According to HSE06-D3(BJ)//r2SCAN+rVV10, the etch step (*O)3Si(OH) + HF(g) + HF(g) → (*O)2SiF(OH) + *OH + HF(g) (HF breaking the Si-O back bond, with a second HF as the proton's relay) on amorphous SiO2 with 1.4 free OH per nm² (at the Si that starts bonded to O at 1.62, O at 1.63, O at 1.65 and O at 1.66 Å, whose 1.66 Å bond breaks, 1.45 nm² cell) (remark: r2SCAN+rVV10 missed its lab check on barriers; a higher saddle may lie on the way; a lower adsorbed state, with the proton already passed, may exist; one patch of a glass that a learned potential made; one site of one small amorphous model; the surface is metastable, as it has a lower form) has an intrinsic activation barrier (referenced to the adsorbed reactants) of 0.95 eV.